rev-vdW-DF2 on r2SCAN+rVV10 geometries predicts that one triplet O2 molecule in porous organosilicate glass (SiCOH) with two methyl groups to three Si (modelled as Si27C18O45H54) (at one cell's lowest site, centred 2.6 Å from the nearest atom of the undisturbed glass, closest contact O to H 2.58 Å) (remark: not checked against measurements; the glass is a bond-switching model; the search can miss sites where the gas takes an electron or reacts) has an E(host + dissolved gas) − E(host) − E(free gas) of -0.16 eV. r²SCAN gives a single interstitial Ag atom in a-Ti$_{38}$B$_{25}$N$_{37}$ (atom relaxed after insertion at the largest voids, unweighted mean over sites) (remark: not checked against measurements; a learned potential made the glass) an E$_{sol}$ (ref. bulk Ag) of 1.96 eV. r2SCAN+rVV10 gives one CO2 molecule in densified amorphous SiO2 (at one cell's lowest site, centred 2.48 Å from the nearest atom of the undisturbed glass, closest contact C to O 2.58 Å) (remark: not checked against measurements; the glass is a bond-switching model) an E(host + dissolved gas) − E(host) − E(free gas) of -0.11 eV and a zero-point vibrational energy (ZPVE) correction to the solution energy of 0.04 eV. r²SCAN gives a single interstitial Ti atom in a-WSi$_2$ (atom relaxed after insertion at the largest voids, unweighted mean over sites) (remark: not checked against measurements; a learned potential made the glass) an E$_{sol}$ (ref. bulk Ti) of -1.22 eV. rev-vdW-DF2 on r2SCAN+rVV10 geometries gives one Ne atom in fluorinated silica glass (SiOF) at 7 at.% F (simulated as Si$_{36}$F$_8$O$_{68}$) (lowest-energy solute site in one amorphous cell, centred 2.93 Å from the nearest atom of the solute-free host, minimum solute–host separation r(Ne–O) = 2.94 Å) (remark: not checked against measurements; the glass is a bond-switching model) an E(host + dissolved gas) − E(host) − E(free gas) of -0.09 eV. RPBE on rescaled r2SCAN geometries gives H trapped at a vacancy of Al in Ti2AlC (space group P63/mmc) (H next to 3 Ti, including the vacancy's formation, H taken from H2 gas, removed Al referred to the pure element) (remark: not checked against measurements) a dissolution energy neglecting zero-point vibrations of 2.00 eV and a solution energy including r2SCAN zero-point energy of 2.06 eV. rev-vdW-DF2 on r2SCAN+rVV10 geometries gives one N2 molecule in amorphous Si$_{44}$N$_{62}$H$_{26}$ (a model of SiN:H at 20 at.% H concentration) (lowest-energy solute site in one amorphous cell, centred 2.9 Å from the nearest atom of the solute-free host, minimum solute–host separation r(N–H) = 2.42 Å) (remark: not checked against measurements; the glass is a bond-switching model; for the intact gas, which may also react with the glass) an E(host + dissolved gas) − E(host) − E(free gas) of -0.36 eV. PBE0-D3(BJ) on r2SCAN+rVV10 geometries predicts that one HCl molecule in organosilicate glass (SiCOH) with one methyl group to each Si (modelled as Si22C22O33H66) (at one cell's lowest site, centred 2.17 Å from the nearest atom of the undisturbed glass, closest contact H to O 1.88 Å) (remark: not checked against measurements; the glass is a bond-switching model) has an E(host + dissolved gas) − E(host) − E(free gas) of -0.33 eV. r²SCAN predicts that a single interstitial Ru atom in a-La$_2$O$_3$ (charge state q = +4, electron chemical potential at midgap, average over the cells' most stable sites) (remark: not checked against measurements; a learned potential made the glass; the glass settled further in some cells) has an E$_{sol}$ (ref. bulk Ru) of 2.25 eV and a formation energy with μ_Ru set to the energy of an isolated Ru atom of -4.03 eV. rev-vdW-DF2 on r2SCAN+rVV10 geometries predicts that one CO molecule in amorphous silicon oxycarbide with 9% C and no H (modelled as Si42C10O64) (at one cell's lowest site, centred 3.19 Å from the nearest atom of the undisturbed glass, closest contact C to O 3.03 Å) (remark: not checked against measurements; the glass is a bond-switching model; for the intact gas, which may also react with the glass) has an E(host + dissolved gas) − E(host) − E(free gas) of -0.33 eV. PBEsol on r2SCAN geometries predicts that the point defect $\mathrm{Si_{N}}$ in ZrN (zirconium nitride) (space group Fm$\bar{3}$m, #225) (chemical-potential range limited by precipitation of the pure elements or by vacancies forming spontaneously, without other compounds as competing phases) (remark: not checked against measurements) has a heat of solution of bulk silicon at the Zr-rich limit of 2.38 eV and a heat of solution of bulk silicon at the N-rich limit of 5.35 eV. r2SCAN+rVV10 on rescaled r2SCAN geometries predicts that one nitrogen atom captured by a single vacancy in Ti (titanium) (space group P6$_3$/mmc, #194) (N coordinated by 6 Ti, vacancy formation energy included, N from NH$_3$ releasing H$_2$) (remark: not checked against measurements; a site further from the vacancy may bind it more) has a dissolution energy neglecting zero-point vibrations of -0.83 eV and a solution energy including r2SCAN zero-point energy of -1.25 eV.